Task: estimate the r2SCAN+rVV10 result for the reaction O-H* + Ru(cymene)(chd) → O-Ru(chd)(cymene·H)* (Ru(cymene)(chd) = (1,3-cyclohexadiene)(p-cymene)ruthenium) at a full inhibitor layer of bis(dimethylamino)dimethylsilane (bound by SiMe2(NMe2)2 + H* → SiC4H12N* + C2H7N; 2.1 per nm²), less one molecule per cell, on a-SiO₂ with a surface OH coverage of 4.1 per nm² (surface cell area 1.45 nm²) (remark: not checked against measurements; one patch of a glass that a learned potential made; the reference layer relaxed to a lower form; the slab has a lower form).
Answer: TS energy relative to separated reactants 1.06 eV, energy barrier with respect to the adsorbed state 2.01 eV, ΔE_TS, inhibited minus uninhibited surface, each at its best site 0.78 eV and adsorbed-product state energy with respect to the isolated reactants 0.22 eV